Calculated properties

Calculations on nitrogen substituting for oxygen together with added hydrogen near the amorphous SiO2/amorphous InGaZnO4 interface (6.5 Å into the a-InGaZnO4 from interface 1) with r²SCAN (remark: one site in one model; shallow levels aren't counted; the passivant doesn't stay bonded at the defect; includes a wider rearrangement of the stack; a more oxidized form may be more stable) yield a stable charge state at the a-InGaZnO4 VBM of 6 e and a stable charge state at the CBM of amorphous InGaZnO4 of 0.00 e.